formula & symmetry & system & functional & hydrolysis reaction energy ΔE for H$_{2}$Te generation [eV per H₂O] \\
\hline
rock-salt YTe & Fm-3m & anion: Te & r2SCAN+rVV10 & -0.22 \\